Relaxed structures from a DFT study of the aqueous cleavage of the Ge-Si bond of Ge(OH)3-SiH3 (a cluster model of SiGe) by water (helped by NH3); 3 further explicit waters

They can include metastable forms and fragments. Learned potentials proposed many of the starting structures.

The reactants' complex (1 Ge, 17 H, 1 N, 7 O and 1 Si atoms, singlet), relaxed in B3LYP-D4 in a continuum of water:
27
pbc="F F F"
O 0.887 -1.256 -1.226
Ge -0.476 -0.155 -1.729
O -2.031 -0.965 -1.367
O -0.304 1.186 -0.557
Si -0.415 0.472 -4.039
O 0.93 0.095 2.992
N 2.149 1.555 0.41
O -1.432 0.986 1.878
O 0.642 -2.19 1.389
O -2.092 -1.664 1.29
H 1.013 -1.995 -1.844
H -2.094 -1.247 -0.415
H 0.067 0.489 2.72
H -1.573 1.356 -4.309
H 0.859 1.189 -4.281
H -0.49 -0.756 -4.864
H 0.665 1.343 -0.244
H 0.836 -0.096 3.938
H 2.454 2.525 0.514
H 2.112 1.147 1.348
H 2.884 1.065 -0.103
H -1.93 1.782 2.114
H -1.092 1.131 0.953
H 0.838 -1.418 1.967
H 0.797 -1.867 0.473
H -1.157 -1.973 1.369
H -2.046 -0.741 1.621

The products' complex (1 Ge, 17 H, 1 N, 7 O and 1 Si atoms, singlet), relaxed in B3LYP-D4 in a continuum of water:
27
pbc="F F F"
O -1.053 0.243 2.064
Ge -1.373 -0.84 0.765
O -1.584 -0.074 -0.838
O -2.913 -1.76 0.852
Si 0.349 -1.956 -3.287
O 0.694 1.511 -1.091
N -0.66 2.706 1.129
O 1.47 0.488 2.857
O 2.185 -0.285 0.298
O -0.008 -2.028 0.664
H -0.627 -1.002 -3.866
H -0.811 0.501 -1.046
H -3.023 -2.201 1.71
H -0.343 -2.878 -2.353
H 1.407 -1.214 -2.562
H 0.968 -2.747 -4.381
H 1.327 0.882 -0.651
H 1.097 1.753 -1.938
H -0.113 2.535 0.264
H -0.111 3.273 1.782
H -0.883 1.739 1.557
H 0.506 0.378 2.596
H 1.565 1.426 3.083
H 2.088 0.07 1.214
H 1.536 -1.022 0.295
H -0.168 -2.705 -0.014
H -1.524 3.207 0.897

An intermediate (1 Ge, 17 H, 1 N, 7 O and 1 Si atoms, singlet), relaxed in B3LYP-D4 in a continuum of water:
27
pbc="F F F"
O -0.42 1.064 -1.513
Ge 0.202 1.566 0.154
O 0.238 3.387 0.366
O 1.993 1.657 -0.573
Si 0.954 0.035 1.844
O 3.175 -0.555 -1.485
N -2.71 -0.999 0.726
O -1.646 1.49 0.863
O -0.701 -2.758 -0.187
O 0.609 -1.403 -2.13
H -1.383 0.959 -1.476
H -0.583 3.685 0.787
H 2.085 2.358 -1.236
H 1.674 0.815 2.886
H -0.177 -0.677 2.488
H 1.892 -0.963 1.274
H 3.568 -0.996 -0.717
H 2.767 0.285 -1.12
H -1.964 -1.658 0.397
H -3.034 -1.291 1.654
H -3.504 -1.032 0.078
H -2.323 -0.004 0.776
H -2.248 2.111 0.422
H -0.071 -3.014 0.503
H -0.158 -2.295 -0.881
H 1.56 -1.25 -1.924
H 0.204 -0.514 -1.974

An intermediate (1 Ge, 17 H, 1 N, 7 O and 1 Si atoms, singlet), relaxed in B3LYP-D4 in a continuum of water:
27
pbc="F F F"
O -1.911 0.755 0.897
Ge -1.979 -0.978 0.423
O -3.067 -1.882 1.501
O -0.394 -1.756 0.52
Si 1.52 -0.462 2.788
O -0.492 2.23 -0.936
N 2.055 1.071 -0.591
O 1.161 -1.371 -1.691
O -0.847 0.201 -2.834
O -2.632 -1.023 -1.213
H -1.542 0.882 1.788
H -3.963 -1.508 1.528
H 0.192 -1.369 1.282
H 0.999 0.422 3.914
H 2.519 -1.269 3.605
H 2.525 0.549 2.225
H -0.734 3.168 -0.961
H -1.051 1.814 -0.237
H 1.899 0.143 -1.045
H 2.267 0.925 0.408
H 2.836 1.56 -1.039
H 0.622 -1.647 -0.908
H 1.655 -2.154 -1.978
H -0.081 -0.368 -2.601
H -0.715 1.013 -2.297
H -2.02 -0.575 -1.863
H 1.177 1.63 -0.685

An intermediate (1 Ge, 17 H, 1 N, 7 O and 1 Si atoms, singlet), relaxed in B3LYP-D4 in a continuum of water:
27
pbc="F F F"
O -1.804 2.492 -0.834
Ge -0.584 1.15 -0.635
O -1.897 -0.202 -0.316
O 0.15 1.085 1.032
Si 0.384 0.01 -2.512
O 2.447 -0.433 1.016
N 0.844 2.811 -0.862
O -0.959 -0.728 2.833
O 0.755 -2.564 1.73
O -0.939 -2.712 -0.444
H -2.695 2.11 -0.825
H 0.761 3.28 -1.768
H -1.354 -1.807 -0.389
H 1.462 -0.882 -2.017
H -0.647 -0.791 -3.215
H 0.968 1.007 -3.443
H 2.735 -0.523 0.095
H 1.675 0.185 0.98
H -2.364 -0.086 0.526
H 1.817 2.508 -0.762
H 0.673 3.515 -0.139
H -0.69 -0.512 3.738
H 1.425 -1.898 1.45
H 0.186 -2.694 0.933
H -0.332 0.469 1.635
H -1.673 -3.338 -0.353
H -0.345 -1.452 2.546
